First-principles data

crystal & symmetry & functional & remark & formation energy from the elements [eV atom⁻¹] \\
\hline
Rb2TiBrCl5 & I4mm & LDA & doubtful: it includes the strain energy of another functional's geometry & -1.97 \\